Simulation summary

Within HSE06 hybrid DFT, chalcopyrite ZnSnP2 [I-42d] (+1% isotropic strain within the (001) plane) is found to have a theoretical energy gap of 1.61 eV. In experiments on unstrained ZnSnP2 (I-42d), the band gap is 1.66 eV (298 K, direct). B1 CeN (-0.5% isotropic strain within the (111) plane) was studied in LAK, where its DOS within ~0.2 eV of EF equals 1.207 states/eV per atom, its mean Fermi speed equals 2.153 10⁵ m/s, its ΔE vs. the undeformed cell equals 0.752 meV/atom and its average in-plane stress (tensile positive) equals -1.399 GPa. Sc3Ti2N4 [R-3m] was studied in PET-OMAD-S (machine-learned potential), where its volume per atom equals 11.5 Å^3/atom. Within optB88-vdW, IrIn4 [Im-3m] is found to have a volume per atom of 25.6 Å^3/atom. Y2Ga2Sn2N [I4/mmm] was studied in MN15-L, where its DOS within ~0.2 eV of EF equals 0.368 states/eV per atom. Within PET-OMAD-S (machine-learned potential), SrCuPb [P63/mmc] (remark: doubtful: it relaxed to a cell whose proportions differ from the given one's by over 8%) is found to have a ΔHf of -0.25 eV atom⁻¹. LaGa [Pm-3m] was studied in PET-MAD-S 1.6 (machine-learned potential), where its volume per atom equals 27.1 Å^3/atom. RbKLiP [P63mc] was studied in DFT (PBEsol) (remark: without LO-TO splitting), where its maximum zone-center phonon frequency (no LO-TO splitting) equals 292 cm^-1. Within r²SCAN+D3(BJ), MgSn2Sb2 [R-3m] (remark: doubtful: it includes the strain energy of another functional's geometry) is found to have a ΔHf of -0.12 eV atom⁻¹. Within DFT-LDA, Ni3Co4Al [P4/mmm] is found to have a magnetic moment of 0.93 μ_B/atom. Within r2SCAN meta-GGA, CuIn5S4Se4 [P-42m] is found to have a G_Hill of 18.49 GPa, a VRH Young's modulus of 47.38 GPa, a c11 of 51.06 GPa, a c12 of 32.92 GPa and a c13 of 27.10 GPa. Within r2SCAN meta-GGA, ZrNiSi3 [P2/m] is found to have a theoretical energy gap of 0.00 eV. PdPt6Sn4 [P3m1] was studied in DFT (PBEsol), where its mass per unit volume equals 15.00 g/cc, its nearest-neighbor distance averaged over all atoms equals 2.666 angstrom, its a-axis length equals 4.488 angstrom, its lattice parameter c equals 11.12 angstrom and its mean distance between the Pt site and its first-shell neighbors equals 2.893 angstrom. Li2SnTe3 [Cm] (Cm ordering) was studied in DFT (PBEsol), where its ΔE vs. Imm2 order equals 56.46 meV/atom. Within r2SCAN meta-GGA, YSc3Ru6Ni2 [R3m] is found to have an a-axis length of 5.125 angstrom, a lattice parameter c of 25.20 angstrom, a mass per unit volume of 8.236 g/cc and a nearest-neighbor distance averaged over all atoms of 2.694 angstrom. Within DFT (PBEsol), Cs2AgBr7 [I4/mmm] (lattice fixed to that of Rb2AgBr7) is found to have an electron effective mass m* of 0.13 m_e.